Formula, Space group, System, Theory, Remark, Result
NbCoSi, Imma, -, RPA@r2SCAN, -, formation energy -0.6 eV per atom
In5Sn3, P4/mmm, -, HSE06 hybrid DFT, doubtful: it relaxed to a cell whose proportions differ from the given one's by over 8%, formation energy 0.0 eV per atom
BaCoO2, Cmme, -, PBEsol+DMFT, -, largest lasting moment of a d shell in the paramagnet 2.862 μB; largest instantaneous moment of a d shell 2.891 μB
Sn2H2Cl4, P21/c, -, DFT-LDA, -, calculated band gap 3.1 eV
AgCo5Al6, Cmmm, -, PBEsol+DMFT, -, calculated band gap 0.0 eV
Na2Al2As3, P21/c, "+2.4% biaxial strain in the (010) plane, other dimensions held", HSE06 hybrid DFT, -, mean distance to the nearest neighbour 2.626 Å; shortest distance from Al to its first shell of neighbours 2.456 Å; longest distance from Al to its first shell of neighbours 2.584 Å
Ca2VO4, I-42d, no spin, SCAN+rVV10, -, reflectance at 589 nm 10.08 %; refractive index at 589 nm 1.928; extinction coefficient at 589 nm 0.056; refractive index at 193 nm 2.055; extinction coefficient at 193 nm 0.819
CoAg2Sb8, P-1, -, PBEsol+DMFT, -, largest lasting moment of a d shell in the paramagnet 0.083 μB; largest instantaneous moment of a d shell 1.322 μB; mass enhancement of the quasiparticles 1.045